Computed values

tetragonal barium titanate (space group P4mm, #99), +0.5% uniaxial strain along [100] by optB86b-vdW (remark: doubtful) → hole mass (harmonic mean over directions) 1.232 m_e